DFT results

Crystal, Space group, Functional, Remark, E_f [eV per atom]
Al3 Ga2 In1 P6, C2, PET-OMAD-S (machine-learned potential), -, -0.4
Cu2CdSiSe2Te2, Fmm2, MS2, doubtful: it includes the strain energy of another functional's geometry, -0.2